DFT results

Si(001)-2×1 with adsorbed H on all spectator sites, band of the umbrella of SiH3 bonded to Si (one mode per cell) at the reacting site after the step Si2H6(g) → Si2H5* + H* (at the two atoms of one dimer (bare Si and bare Si)), supercell cross-section 2.4 nm²; rev-vdW-DF2 (remark: the product may have lower forms); ω_harm 838 cm^-1